compound, case, theory, remark, stable charge state q at E_F = E_V (amorphous Al2O3) [e], stable charge state with the Fermi level at the conduction band minimum of a-Al2O3 [e]
V_O–2H complex near the interface of a-Al2O3 on a-SiO2, "depth in a-Al2O3 = 2.1 Å, relative to interface 1", hybrid DFT (HSE06), one site in one model; shallow levels aren't counted; the passivant doesn't stay bonded at the defect, 4, 0.00